Calculated properties

Al₂B₅N₇ in C2, No. 5, Pb dopant on an Al site, 1 out of 6 by TM (remark: doubtful: it includes the strain energy of another functional's geometry) => substitution energy 9.73 eV
Bi2S2Se, Br substituting for Se in a sheet, 1 in 7 by PBEsol+D3(BJ) (remark: doubtful: it includes the strain energy of another functional's geometry) => substitution energy 0.00 eV
NiAs-type PtSn, Fe dopant on a Pt site, 1 out of 16 by DFT (PBEsol) => substitution energy 1.49 eV
Rb₂NaAsF₆ in Fm3̄m, No. 225, Cd dopant on a Na site, 1 out of 4 by r2SCAN+rVV10 => substitution energy 4.28 eV
AgCuTl2Cl6 in I4/mmm, Pb substituting for Tl, 1 in 8 by r2SCAN meta-GGA (remark: doubtful) => substitution energy -0.58 eV
strontium platinum palladium silicide Sr₂PtPd₃Si₄ in C222, No. 21, In dopant on a Pd site (4-fold site), 1 out of 9 by r2SCAN meta-GGA => substitution energy 1.43 eV
Pt4SSe6Te in P1, Sb substituting for S, 1 in 4 by r2SCAN+rVV10 => substitution energy 0.29 eV
zirconium indium telluride ZrInTe in P4/nmm, No. 129, P dopant on a Te site, 1 out of 8 by HSE06 hybrid DFT => substitution energy 0.44 eV